ωB97M-V/SMD//B3LYP-D4 with no outer waters predicts that the [V(H2O)6]²⁺ complex in water (octahedral, quartet) has a Wiberg bond order from V to water of 0.25.